alpha-Bi2O3 (P21/c); HSE06; theoretical minimum direct energy gap 3.58 eV; vs experiment: Bi2O3 (β, tetragonal, P-421c): band gap 2.58 eV
Cd2SeS (Pna21); a search for surface states (r²SCAN+rVV10) (remark: may differ on a face or cut of like energy); theoretical surface Eg with a semi-local functional 1.34 eV
WCo (P63/mmc), (21-30) surface, no spin; GGA-PBEsol; surface energy 3.61 J m⁻²
HfZr2N (Cmc21); LDA; K0 148 GPa